Simulation summary

Compound  Symmetry  Case  Functional  First-stage gravimetric O2 release capacity [%]
K2BiPaO6  F-43m  -  r²SCAN  2.6
Ca5V3O13  P63/m  species: O2, start: crystal  r2SCAN+U  1.4
Rb16PbTi15O40  Cm  -  r2SCAN+U  0.5
Ti24Ta2O53  C2  -  r2SCAN+U  0.7
MnSn3O8  Cmmm  -  r2SCAN+rVV10  1.8
Ba4Pt6O19  I23  -  r²SCAN  1.7
Li4Co5Ge3O16  P2  -  r2SCAN+U  1.3